At the r2SCAN-L level, CaFe2C2 (space group I4/mmm) shows a DOS within ~0.2 eV of E$_F$ of 0.549 states/eV per atom.
At the optB88-vdW level, tetragonal SrTi$_2$HfO$_6$ (space group No. 123) (at 6 GPa) shows a DOS within ~0.2 eV of E$_F$ of 0.466 states/eV per atom.